Compound & Space group & System & lab value & Theory & Longitudinal sound speed in the polycrystalline material [km s⁻¹] & S-wave velocity of the polycrystalline material [km s⁻¹] & θD from elastic constants [K] \\
\hline
rock-salt SnTe & Fm-3m, no. 225 & - & longitudinal speed of sound = 3.23 km/s (298 K), transverse speed of sound = 1750 m/s (ultrasonic pulse echo), Debye temperature = 139 K (high-temperature constant value) & DFT (r2SCAN) & 3.678 & 2.211 & 228.3 \\
clausthalite (PbSe) & - & - & longitudinal speed of sound = 3220 m/s (NaCl type), transverse speed of sound = 1750 m/s (300 K, ultrasonic pulse-echo), Debye temperature = 138 K (cubic, single crystal) & DFT (PBE) & 3.247 & 1.860 & 198.2 \\
wurtzite SiGe & P63mc & - & - & DFT (r2SCAN) & 6.576 & 4.033 & 478.2 \\
SnSi5Ge6 & Pm & - & - & GFN1-xTB (tight binding) & 5.475 & 2.959 & 341.9 \\
HfZn2 & Fd-3m, no. 227 & using the HfCo2 cell parameters & unstrained HfZn2 (cubic Laves, MgCu2 type, Fd-3m): Debye temperature = 289 K (calorimetric, low-temperature heat capacity) & DFT (PBEsol) & 5.645 & 2.898 & 411.7 \\
GdNiBi & F-43m & - & - & MACE-MPA-0 (machine-learned potential) & 3.939 & 2.170 & 252.1 \\
half-Heusler LaPtBi & F-43m, no. 216 & - & - & DFT (PBE) & 3.370 & 1.744 & 190.9 \\
L12 LaPd3 & - & - & - & DFT (PBEsol) & 4.364 & 2.243 & 286.1 \\
In3GaBi4 & P-43m, no. 215 & - & - & PET-OMat-S (machine-learned potential) & 2.691 & 1.393 & 137.2 \\
Mg4TiSiO8 & F-43m, no. 216 & - & - & MACE-MPA-0 (machine-learned potential) & 9.012 & 5.108 & 776.7 \\
beta-HgS & F-43m, no. 216 & - & HgS (cinnabar, P3121): longitudinal speed of sound = 2.4 km/s, transverse speed of sound = 1.27 km/s; HgS (phase not stated): Debye temperature = 152 K (calorimetric, extrapolated to 0 K) & DFT (PBEsol) & 3.279 & 1.449 & 165.3 \\
Sr2PbHfO6 & Fm-3m & - & - & SevenNet-l3i5 (machine-learned potential) & 5.494 & 3.014 & 406.5 \\